HSE06 predicts that near-interfacial V_O defect with one F atom added, a-La2O3 on a-SiO2 (1.8 Å deep in a-La2O3, measured from interface 1) (remark: one site in one model; the defect moves or rebonds away from this site; a lower structure may be missing; includes a wider rearrangement of the stack; not checked against measurements) has a passivation reaction energy (negative if exothermic) exchanging atoms with F2 molecules (Fermi level at mid-gap of amorphous La2O3) of -4.35 eV and a passivation reaction energy (negative if exothermic) from HF, releasing 1/2 H2 (Fermi level at mid-gap of amorphous La2O3) of -1.44 eV.

r2SCAN predicts that a Zn atom (bonded to 4 O; 2.43 Å from the defect) at interstitial H (charge -1; as a hydroxyl; nearest metals Ga at 2.3 Å, Zn at 2.4 Å, In at 3.0 Å, Ga at 3.1 Å and In at 3.1 Å) in amorphous In-Ga-Zn oxide (In:Ga:Zn = 1:1:2) (remark: such values missed their lab check; a learned potential made the glass; it may ionize in a larger cell; metals trap two of the electrons, and in HSE06 such forms are almost never as stable as charge +1) has a quadrupole coupling C_Q of ⁶⁷Zn of 11.6 MHz and a field-gradient asymmetry η of 0.79.

r²SCAN+rVV10//rev-vdW-DF2 gives SiH2Cl adsorbed on the mixed nickel/silicon-terminated (111) face of NiSi already covered with 2.6 PF3 species per square nanometer (cell cross-section 1.16 nm^2) (remark: the same calculation in rev-vdW-DF2 missed its lab check on clean surfaces) a formation energy (against SiH4(g), HCl(g) and H2(g)) of -1.92 eV and a change in adsorption energy from the clean surface (positive if weaker) of -0.04 eV.

RPBE at r²SCAN's lattice gives Si on Hf's site next to a vacancy of Hf in HfZrO4 in Pc (polar orthorhombic phase, Hf and Zr in alternate (001) planes, charge -4, C1 symmetry) a bond length Si-O (the shortest at the defect) of 1.591 Å.

PBEsol on HSE06 geometries gives rhenium on the zinc site (Re_Zn) in wurtzite ZnO in P63mc, No. 186 (charge +3, spin 1, about C3v symmetry, nucleus: O with 1 Re at 2.00 Å and 3 Zn at 2.09 Å, 2.0 Å from the atom with the most spin) an isotropic ¹⁷O hyperfine coupling a of -1.71 MHz, an axial ¹⁷O hyperfine coupling b (A∥ = a + 2b) of 4.91 MHz, a quadrupole coupling eQVzz/h of ¹⁷O of -2.04 MHz and a net spin on the atom (in its Voronoi cell) of 0.133 electrons.

r2SCAN gives a complex of oxygen on the nitrogen site and carbon on the boron site (O_N–C_B) in hexagonal BN (at the measured lattice, charge 0, atom: O with 2 B at 1.39 Å, part of the defect) a Bader charge of O (ground state) of -1.57 e.

HSE06 gives sulfur on the oxygen site (S_O) in alpha-quartz SiO2 (remark: the carriers may be the host's own; a charge may not be stable) a highest stable charge of 2 e.

PBEsol ΔSCF on r²SCAN+rVV10 geometries predicts that a Cl atom (in Cl3Si; bonded to Si; one of 3 alike) of the adsorbed product of the step SiCl4 → SiCl3* + Cl* on bare Al(111) surface (at a coverage of 0.91/nm²) (remark: its lab check passed, but had no case like this; the product may have lower forms) has a core-level Cl 2p3/2 binding energy (from the Fermi level, calibrated to one measured line) of 199.26 eV.

r²SCAN+rVV10 predicts that the reaction Si-H + HCl → Si-Cl + H2 of one molecule with one Si-H bond in a-Si:H (10% H, H12Si108 cell) (mean from a sample of 3 typical bonds) (remark: barely checked against measurements; a learned potential made the glass; probably about 0.2 eV too low, to judge by coupled cluster on molecules) has an activation barrier (from the molecule's lowest state beside the bond) of 0.26 eV.

r2SCAN predicts that an O atom (bonded to 1 In and 2 Ga; 3.80 Å from the defect) at an O vacancy with one H 3.7 Å away (charge -1; as H on metal; the missing O was bonded to 1 In, 1 Ga and 1 Zn; the metals nearest to the vacant site are In at 2.2 Å, In at 2.6 Å, Ga at 3.3 Å, Zn at 3.6 Å and Ga at 3.8 Å) in amorphous In-Ga-Zn oxide (In:Ga:Zn = 2:1:1) (remark: not checked against measurements; a learned potential made the glass; it may ionize in a larger cell; metals trap two of the electrons, and in HSE06 such forms are almost never as stable as charge +1; includes a lasting rearrangement of the glass; without the cell's charged background, about 0.2 eV higher per unit of positive charge; with the core hole its sign may differ) has an initial-state O 1s binding-energy shift (relative to its element's mean in the defect-free film) of 0.45 eV and an initial-state O 1s binding-energy shift (relative to the same atom without the defect) of -0.14 eV.

ωB97M-V//ωB97X-D3(BJ) predicts that the gas-phase abstraction Ru(acac)3 + OH → Ru(CH3C(O)CHC(CH2)O)(acac)2 + H2O (acac: acetylacetonate) (remark: this method missed its lab check on activation energies) has an activation enthalpy at 298 K (from separated reactants, triplet path) of -12.2 kJ/mol.

r²SCAN with half a core hole predicts that the mean spectrum of 8 random O atoms in amorphous oxide with a metal composition of In:Ga:Zn = 1:3:2 (pristine, quenched model 8, 1 eV broadening, energies calibrated against the measured ZnO peak) (remark: such values missed their lab check; a learned potential made the glass) has an onset of the O K-edge absorption (where the cross-section reaches 0.25 Mb) of 532.50 eV, a centroid of the O K-edge absorption (over 528 to 548 eV) of 539.06 eV and a peak energy of the O K-edge absorption (the only peak) of 538.2 eV.

RPBE predicts that N dopant at the fcc-Cu Σ7(111) twist GB (1 solute atom per 1.16 nm²) (remark: only its sign in r2SCAN was checked against measurements) has a Rice-Wang change in the work of separation per solute atom (negative if embrittling) (solute at its most stable site on either fracture surface) of -0.16 eV.

r2SCAN predicts that a Ga atom (bonded to 4 O; 3.72 Å from the defect) at an O vacancy holding two H (charge 0; as two H on metals; the missing O was bonded to 2 Ga and 1 Zn; nearest metals Ga at 1.8 Å, Zn at 2.0 Å, Zn at 3.0 Å, Zn at 3.1 Å and Ga at 3.2 Å) in amorphous Ga-Zn-O with Ga:Zn = 1:1 (remark: not checked against measurements; a learned potential made the glass; includes a lasting rearrangement of the glass; with the core hole its sign may differ) has an initial-state Ga 1s binding-energy shift (relative to its element's mean in the defect-free film) of 0.36 eV and an initial-state Ga 1s binding-energy shift (relative to the same atom without the defect) of -0.32 eV.

RPBE on rescaled rev-vdW-DF2 geometries gives the Sn_Si defect 0.4 Å beneath the Sc-terminated (010) surface of ScSi (axes c < a < b) (remark: the same calculation in rev-vdW-DF2 missed its lab check on pure metals) a substitution energy (Sn taken from solid α-Sn, Si returned to solid Si) of 0.48 eV.

LAK on r²SCAN geometries predicts that an In atom (bonded to 4 O; to 6 O without the defect; 2.84 Å from the defect) at interstitial H (charge +1; as a hydroxyl; nearest metals Ga at 2.5 Å, Ga at 2.5 Å, In at 2.8 Å, In at 2.8 Å and Ga at 3.2 Å) in InGaZnO4 (amorphous) (remark: such values missed their lab check, which had only other elements; a learned potential made the glass; includes a lasting rearrangement of the glass) has a quadrupole coupling C_Q of ¹¹⁵In of -424 MHz.

r²SCAN+rVV10 gives a single Bi adatom on bare NiAl(110) (unreacted with the surface) (remark: this method missed its lab check) a binding energy against the free atom (positive if bound) of 3.36 eV.

rev-vdW-DF2 gives the reaction CH3CH2I* → CH3CHI* + H* on Ir(111) precovered with 2.9 PF3 per nm² (1.03 nm² cell) (remark: this method missed its lab check on clean surfaces' barriers; any barrier to entering the layer is left out; further bonds break past the saddle) an energy of the transition state relative to the gas-phase reactant of -0.25 eV.

r2SCAN predicts that Al-site Be in the core of the 90° Al-core Shockley partial in AlAs in F-43m, No. 216 (Burgers vector 1/6⟨112⟩, line along ⟨110⟩, glide plane (111), core structure: glide set, with the double-period reconstruction, one defect per 16.1 Å of line) has a distance from Be to its nearest atom (at the core, charge +1) of 2.19 Å, a Löwdin charge of Be (at the core, charge +1) of 1.35 e, a distance of its best site from the core's centre (charge +1) of 3.5 Å and an excess Voronoi volume of its best site in the clean core (charge +1) of 6.2 %.

HSE06 on r²SCAN geometries predicts that a Ga atom (bonded to 4 O; 3.41 Å from the defect) at an O vacancy with one H 2.9 Å away (charge -1; as H on metal; the missing O was bonded to 3 Ga; the metals nearest to the vacant site are Ga at 1.5 Å, Ga at 1.6 Å, Ga at 2.1 Å, Ga at 3.1 Å and Ga at 3.5 Å) in amorphous Ga-Zn oxide (Ga:Zn = 5:1) (remark: such values missed their lab check; a learned potential made the glass; metals trap two of the electrons; the sign means little, as η is near 1) has a quadrupole coupling C_Q of ⁷¹Ga of 20.1 MHz.

r²SCAN on HSE06 geometries gives a complex of interstitial hydrogen and zinc on the aluminum site (H_i–Zn_Al) in w-AlN (charge -1, spin 1/2, about Cs symmetry, nucleus: Al with 4 N at 1.88 to 1.91 Å and 1 H at 1.96 Å, 1.96 Å from the atom with the most spin, mean of 2 alike) (remark: this charge is never the stable one) a quadrupole coupling eQVzz/h of ²⁷Al of -1.86 MHz and a net spin on the atom (in its Voronoi cell) of 0.003 electrons.

r2SCAN gives Ga-site Al in the core of the 90° Ga-core Shockley partial in GaAs in F-43m, No. 216 (Burgers vector 1/6⟨112⟩, line along ⟨110⟩, glide plane (111), core structure: glide set, with the double-period reconstruction, one defect per 16.0 Å of line) a distance from Al to its nearest atom (in the bulk, charge 0) of 2.45 Å, a Löwdin charge of Al (in the bulk, charge 0) of 0.36 e and a relaxation volume (in the bulk, charge 0) of 0.3 Å³.

LC-ωPBE-D3(BJ)/SMD//B3LYP-D4 with no outer waters and a literature proton hydration energy predicts that the aqueous equilibrium [Bi(NH2OH)(H2O)7]³⁺ ⇌ [Bi(NH2OH)(OH)(H2O)6]²⁺ + H⁺ (ligand, in any protonation state: hydroxylamine) (remark: the same calculation in ωB97M-V/SMD missed its lab check; the method's mean absolute error on like measurements is 4.1 log units) has a pKa at 25 °C of 2.2.

r2SCAN predicts that a Zn atom (bonded to 5 O; to 4 O without the defect; 2.44 Å from the defect) at interstitial H (charge -1; as a hydroxyl; nearest metals Zn at 2.2 Å, Zn at 2.4 Å, Zn at 2.5 Å, Zn at 2.6 Å and Zn at 2.7 Å) in amorphous Ga-Zn oxide (Ga:Zn = 1:2) (remark: such values missed their lab check; a learned potential made the glass; metals trap two of the electrons, and in HSE06 such forms are almost never as stable as charge +1; includes a lasting rearrangement of the glass) has a quadrupole coupling C_Q of ⁶⁷Zn of 11.1 MHz and a field-gradient asymmetry η of 0.89.